Simulation summary

When an O atom (bonded to 3 Ga; 2.84 Å from the defect) at an O vacancy holding one H (charge +1; as H on metal; the missing O was bonded to 1 Ga and 3 Zn; nearest metals Ga at 1.8 Å, Zn at 2.0 Å, Zn at 2.3 Å, Zn at 2.8 Å and Ga at 3.4 Å) in amorphous In-Ga-Zn oxide (In:Ga:Zn = 1:3:6) is calculated with LAK on r2SCAN geometries (remark: such values missed their lab check; a learned potential made the glass), the ¹⁷O C_Q is 4.08 MHz. When an O atom (bonded to 1 In and 2 Ga; 3.34 Å from the defect) at an O vacancy (charge +2; the missing O was bonded to 2 Ga; nearest metals Ga at 1.9 Å, Ga at 2.7 Å, Ga at 2.8 Å, In at 2.8 Å and Ga at 3.1 Å) in amorphous In-Ga-O with In:Ga = 1:2 is calculated with LAK on r2SCAN geometries (remark: such values missed their lab check; a learned potential made the glass; the sign means little, as η is near 1), the ¹⁷O C_Q is 3.85 MHz. When an O atom (bonded to 2 In and 2 Zn; 1.72 Å from the defect) at an O vacancy (charge +2; the missing O was bonded to 3 In and 1 Zn; nearest metals Zn at 1.3 Å, In at 2.3 Å, In at 2.4 Å, In at 2.9 Å and Zn at 3.2 Å) in amorphous In-Zn oxide (In:Zn = 5:1) is calculated with DFT-r2SCAN (remark: such values missed their lab check; a learned potential made the glass; includes a lasting rearrangement of the glass), the ¹⁷O C_Q is 2.43 MHz and the EFG tensor asymmetry is 0.89. We ran HSE06 on r2SCAN geometries on an O atom (bonded to 3 Ga; 2.85 Å from the defect) at an O vacancy (charge 0; the missing O was bonded to 3 Ga; nearest metals Ga at 1.5 Å, Ga at 1.5 Å, Ga at 2.0 Å, Ga at 3.2 Å and Zn at 3.3 Å) in amorphous Ga-Zn-O with Ga:Zn = 5:1 (remark: such values missed their lab check; a learned potential made the glass) and found that its ¹⁷O C_Q is 6.29 MHz. We ran DFT-r2SCAN on an O atom (bonded to 2 In and 1 Zn; 3.24 Å from the defect) at an O vacancy holding one H (charge -1; as H on metal; the missing O was bonded to 3 In; nearest metals In at 2.1 Å, In at 2.6 Å, In at 2.6 Å, Ga at 2.6 Å and Ga at 3.1 Å) in amorphous phase of In-Ga-Zn-O with 2:1:3 cation stoichiometry (remark: such values missed their lab check; a learned potential made the glass; the structure isn't a minimum in HSE06; it may ionize in a larger cell; metals trap two of the electrons, and in HSE06 such forms are almost never as stable as charge +1) and found that its ¹⁷O C_Q is 4.22 MHz and its EFG tensor asymmetry is 0.58. When an O atom (bonded to 2 Ga and 1 Zn; 3.68 Å from the defect) at an O vacancy (charge +2; the missing O was bonded to 2 Ga and 1 Zn; nearest metals Zn at 1.9 Å, Ga at 1.9 Å, Ga at 3.0 Å, Zn at 3.3 Å and Ga at 3.5 Å) in amorphous Ga-Zn-O with Ga:Zn = 2:1 is calculated with DFT-r2SCAN (remark: such values missed their lab check; a learned potential made the glass), the ¹⁷O C_Q is 5.40 MHz and the EFG tensor asymmetry is 0.67. When an O atom (bonded to 1 Ga and 2 Zn; 3.53 Å from the defect) at interstitial H (charge -1; as H on metal; nearest metals Zn at 1.6 Å, Zn at 1.8 Å, Ga at 3.1 Å, Ga at 3.2 Å and Zn at 3.3 Å) in amorphous Ga-Zn-O with Ga:Zn = 1:1 is calculated with HSE06 on r2SCAN geometries (remark: such values missed their lab check; a learned potential made the glass; usually not the lowest form at this charge), the ¹⁷O C_Q is 5.13 MHz. When an O atom (bonded to 1 Ga and 3 Zn; 3.30 Å from the defect) at an O vacancy holding one H (charge -1; as H on metal; the missing O was bonded to 1 In, 1 Ga and 2 Zn; nearest metals Ga at 1.7 Å, Zn at 1.9 Å, Zn at 1.9 Å, In at 2.6 Å and Ga at 3.2 Å) in amorphous phase of In-Ga-Zn-O with 4:2:3 cation stoichiometry is calculated with DFT-r2SCAN (remark: such values missed their lab check; a learned potential made the glass; metals trap two of the electrons, and in HSE06 such forms are almost never as stable as charge +1), the ¹⁷O C_Q is 2.51 MHz and the EFG tensor asymmetry is 0.64.